We ran r²SCAN on PtRhFeNb (space group Pmmm) and found that its bare intraband plasma frequency ħω_p is 4.42 eV, its lowest of the three principal unscreened plasma energies is 4.30 eV, its lowest bulk plasmon energy is 12.57 eV, its solar energy absorption of an opaque layer is 39 %, its luminous transmittance T_lum for a 10 nm thin film is 9 % and its width of the hyperbolic region is 0.00 eV.